Simulation summary

Crystal & Symmetry & Case & Functional & Remark & Result \\
\hline
ionizing collision of an electron with a free PCl2Br molecule producing PCl2 + Br⁺ + 2e & - & - & B2GP-PLYP-D3(BJ)//ωB97X-D3(BJ) & not checked against measurements & reaction threshold energy from thermochemistry at 0 K 14.23 eV \\
bare NiAl(110) & - & surface Al atom (bonded to 6 Ni and 4 Al, and to C of the adsorbate; level with the adsorbate-free surface's top heavy atom) beside reacted ZnMe2 (split into CH3Zn (on Al and Ni) and CH3 (on Al and Ni)), coverage 1.08 per nm² & RPBE ΔSCF on r²SCAN+rVV10 geometries & its lab check passed, but had no case like this; other products may be lower & EB(Al 2p3/2) − EB(substrate Al 2p3/2) 0.29 eV \\
methylated amorphous SiO2 (a model of SiOCH), with 2.8 Si-CH3 and 1.4 OH per nm² & - & reaction O-[C4H12NSi]* + Ru(dmpd)2 → O-Ru(dmpd)* + [C4H12NSi]dmpd (Ru(dmpd)2 = bis(2,4-dimethylpentadienyl)ruthenium) at a full inhibitor layer of bis(dimethylamino)dimethylsilane (bound by SiMe2(NMe2)2 + H* → SiC4H12N* + C2H7N; 0.7 per nm²), 1.45 nm² cell, gas at 10 Pa & transition-state theory on ωB97M-V//r²SCAN+rVV10 & not checked against measurements; from a constrained structure, not a true saddle; one patch of a glass that a learned potential made; the slab may have a lower form; with estimated vibrations & decadic logarithm of the rate coefficient in s⁻¹ for reaction out of the adsorbed state at 250 °C -34.0 \\
Mg replacing Al at the (112)[1-10] STGB in θ-CuAl2 & - & one solute atom per 0.83 nm² & RPBE & not checked against measurements & E_seg,min (from a substitutional site in bulk CuAl2, negative if bound) -0.36 eV \\
aqueous reaction between HF and SiCl3-Cl that breaks the Si–Cl bond & - & 3 further explicit waters, etchant at 1 mol/L, associative path & r²SCAN-D4/SMD//B3LYP-D4 & this method missed its lab check & activation free energy at 25 °C (largest rise from the reactants or any earlier minimum) 53.9 kJ/mol; log10 of the Eyring rate constant per bond (s⁻¹) at 25 °C and 1 M etchant 3.3 \\
low-density a-InGaZnO4 (ρ = 5.53 g/cm³) & - & Ga atom (with a share of the trapped electrons; neighbours O at 1.80 and 1.89 Å; nearest metal Ga at 2.46 Å; 3.21 Å from the defect) at interstitial H (charge -1; as a hydroxyl; nearest metals Zn at 2.4 Å, Ga at 2.5 Å, In at 2.5 Å, In at 2.8 Å and Ga at 3.2 Å) & r²SCAN ΔSCF & not checked against measurements; a learned potential made the glass; metals trap two of the electrons, and in HSE06 such forms are almost never as stable as charge +1; includes a lasting rearrangement of the glass; without the cell's charged background, about 0.2 eV higher per unit of positive charge & Ga 2p XPS binding energy shift vs. the mean over Ga atoms in the defect-free film 0.04 eV \\
Cu2O(100) with 5.6 bridging OH/nm² (model of native copper oxide) & - & reaction RuCp2 → C10H9Ru* + H* (by C-H scission; RuCp2 = bis(cyclopentadienyl)ruthenium), 1.43 nm² cell & r²SCAN+rVV10 & this method missed its lab check on barriers; a higher saddle may lie on the way & surface reaction barrier starting from the adsorbed state 1.65 eV; ETS relative to the separated reactants 0.75 eV \\
bare W(110) surface & - & reaction MoCl5 → MoCl4* + Cl* at a full inhibitor layer of tris(dimethylamino)(methyl)silane (bound by SiMe(NMe2)3 → SiC5H15N2* + C2H6N*; 1.3 per nm²), less one molecule per cell,, 1.48 nm² cell, gas at 10 Pa & transition-state theory on rev-vdW-DF2//r²SCAN+rVV10 & not checked against measurements; with estimated vibrations & activation energy of the reaction from the adsorbed state, from the local Arrhenius slope at 400 °C 0.54 eV; decadic logarithm of the rate coefficient in s⁻¹ for reaction out of the adsorbed state at 400 °C 9.2; log10 of the one-way (forward) rate per site in s⁻¹ at 400 °C, with no reverse reaction 4.1 \\
Rh_i in amorphous HfSiO4 & - & charge +2, mean over cells' lowest sites & r²SCAN & a learned potential made the glass & net Bader charge of Rh 1.07 e; total spin moment M_tot 1 Bohr magnetons \\
Pd3As & I-4 & r2SCAN structure & r²SCAN + Boltzmann transport with a constant mean free path & not checked against measurements & transverse orbital magnetoresistance ratio averaged over three axes for field times mean free path of 100 T nm 3.0 %; transverse orbital magnetoresistance ratio averaged over three axes for field times mean free path of 1000 T nm 88 %; longitudinal Lorentz-force magnetoresistance Δρ/ρ0 (three-axis mean, B × mean free path = 100 T nm) 1.1 %; longitudinal Lorentz-force magnetoresistance Δρ/ρ0 (three-axis mean, B × mean free path = 1000 T nm) 26 % \\
gas-phase IrO3 fragmenting into IrO2 and atomic oxygen & - & - & B2GP-PLYP-D3(BJ)//ωB97X-D3(BJ) & not checked against measurements; spin-contaminated & BDE at 0 K 3.61 eV \\
O on Sb's site in free-standing monolayer antimonene (buckled honeycomb) & - & - & r²SCAN+rVV10 & depends on the cell's size; not checked against measurements & neutral defect formation energy referenced to O2 gas and solid Sb -0.63 eV; formation energy when neutral (with Sb from the monolayer itself and the rest from the elements) -0.44 eV \\
amorphous oxide with a metal composition of In:Ga:Zn = 1:3:6 & - & In atom (neighbours O at 2.07, 2.10, 2.21, 2.21 and 2.21 Å; nearest metal Ga at 3.01 Å; 4.43 Å from the defect) at an O vacancy (charge +1; the missing O was bonded to 1 Ga and 3 Zn; nearest metals Zn at 1.7 Å, Zn at 1.7 Å, Zn at 2.5 Å, Ga at 2.8 Å and Zn at 3.1 Å) & HSE06 on r²SCAN geometries & not checked against measurements; a learned potential made the glass; this method's Ga and In couplings were 30 to 70% too small in two measured radicals; the isotropic part lacks core polarization; this form is never the stable one in HSE06 & isotropic ¹¹⁵In HFCC 27.7 MHz; principal ¹¹⁵In hyperfine coupling constant of least magnitude 27.1 MHz; middle eigenvalue of the In-115 hyperfine matrix (ordered by magnitude) 27.5 MHz; largest-magnitude eigenvalue of the In-115 hyperfine matrix 28.5 MHz \\
reaction Ru(acac)3(g) + 3 chd(g) → Ru(s) + 9/2 cyclo[CH2CH2CH2CH2CHCH](g) + 6 CO(g) & - & acac: acetylacetonate, chd: 1,3-cyclohexadiene & RPBE//rev-vdW-DF2 & this method missed its lab check, putting depositions too far uphill & electronic energy change of the reaction, ΔE 1.66 eV; thermodynamic driving force as ΔG of reaction at 200 °C, each gas at 1 bar -3.25 eV; thermodynamic driving force as ΔG of reaction at 300 °C, each gas at 1 bar -4.19 eV; thermodynamic driving force as ΔG of reaction at 400 °C, each gas at 1 bar -5.12 eV \\
m-HfO2 & - & Ru_i defect & r²SCAN & the spin is unsure; a lower state may be missing & number of unpaired electrons in the -2 charge state 0.0; m_loc(Ru), q = +5, PAW-sphere projection 0.72 Bohr magnetons; m_loc(Ru), q = +4, PAW-sphere projection 1.41 Bohr magnetons; m_loc(Ru), q = +3, PAW-sphere projection 0.79 Bohr magnetons; m_loc(Ru), q = +1, PAW-sphere projection 0.86 Bohr magnetons \\
hydroxylated monoclinic ZrO2(-111), with 4.5 bridging OH per nm² & - & reaction O-H* + MoCl5 → O-MoCl4* + HCl at a full inhibitor layer of (dimethylamino)trimethylsilane (bound by SiMe3(NMe2) + H* → SiC3H9* + C2H7N; 3.0 per nm²), 1.33 nm² cell, gas at 10 Pa & transition-state theory on HSE06-D3(BJ)//r²SCAN+rVV10 & not checked against measurements; from a constrained structure, not a true saddle; with estimated vibrations & decadic logarithm of the rate coefficient in s⁻¹ for reaction out of the adsorbed state at 400 °C -3.9 \\
hydroxylated β-Ga2O3(010), with 5.8 terminal OH and 5.8 bridging OH per nm² & - & reaction O-H* + SnBr4 → O-SnBr3* + HBr (first ligand exchange), 1.37 nm² cell & HSE06-D3(BJ)//r²SCAN+rVV10 & r2SCAN+rVV10 missed its lab check on barriers; a higher saddle may lie on the way; a lower path may exist & barrier height referenced to the adsorbed state 1.60 eV; ETS relative to separated reactants -0.18 eV; reverse barrier from an intermediate 1.40 eV; energetic span of the reaction path, desorption included (largest rise from any state to a later one) 1.74 eV \\
AlN & - & Zr_Al defect, in its lowest form at each charge & HSE06 & not checked against measurements & relaxation volume ΔV_rel of the +1 charge state, Fermi energy at the valence band edge 8.4 Å3; relaxation volume in charge state +1 with the Fermi level at the conduction band minimum 15.4 Å3; slope of defect formation energy vs. (001) biaxial tensile strain, charge state +1, Fermi level at VBM -119 meV/%; slope of defect formation energy vs. tensile strain, uniaxial stress along [100], charge +1, Fermi level at the valence band edge -42 meV/% \\
initially bare Ir(111), after adsorbing 5.2 H per nm² & - & reaction H(g) → H(surface), 0.76 nm² cell & RPBE//r²SCAN+rVV10 & r2SCAN+rVV10 missed its lab check & avg. reaction energy, zero to current coverage -2.64 eV \\
MgO & - & C_O defect, charge +1, spin 3/2, about Oh symmetry, nucleus: O with 6 Mg at 2.10 to 2.13 Å, 2.96 Å from the atom with the most spin, mean of 12 alike & HSE06 & - & principal component of A(¹⁷O) with the smallest absolute value -1.27 MHz; principal component of A(¹⁷O) with the second-largest magnitude -1.31 MHz; oxygen-17 hyperfine interaction tensor eigenvalue farthest from zero -8.97 MHz; core-polarization contribution to the ¹⁷O isotropic hyperfine coupling constant 1.90 MHz \\
amorphous In-Zn mixed oxide with a molar In-to-Zn ratio of 1:3 & - & O atom (bonded to 2 In and 2 Zn; 3.90 Å from the defect) (the higher in coupling of 2 such) at an O vacancy holding one H (charge -1; as H on metal; the missing O was bonded to 1 In and 3 Zn; nearest metals In at 1.4 Å, Zn at 1.8 Å, Zn at 2.1 Å, Zn at 2.7 Å and Zn at 3.3 Å) & r²SCAN & such values missed their lab check; a learned potential made the glass; it may ionize in a larger cell; metals trap two of the electrons, and in HSE06 such forms are almost never as stable as charge +1 & ¹⁷O quadrupole coupling constant (C_Q) 2.05 MHz; EFG asymmetry parameter η 0.65 \\
β-ZrF4(100) with one extra ZrF4 unit & - & reaction Zr(C2H5)2* + 2 F* → ZrF2(C2H5)2(g) at the added Zr atom (originally bonded to 6 F), 1.54 nm² cell & r²SCAN+rVV10 & not checked against measurements & etch product desorption energy 2.62 eV \\
bulk crystalline GaF3 & R-3c & etch reaction GaF3(s) + 2 HCl(g) → GaFCl2(g) + 2 HF(g) & rev-vdW-DF2//r²SCAN+rVV10 & only r2SCAN+rVV10 has a lab check's verdict & ΔE_overall per atom removed 1.45 eV \\
Nb on W's site beside an adatom of H in free-standing monolayer 2H-WSe2 & - & - & dielectric-dependent range-separated hybrid r²SCAN & - & stable charge state at midgap Fermi level 0.00 e; highest stable charge state 0.00 e; lowest stable charge state -1 e \\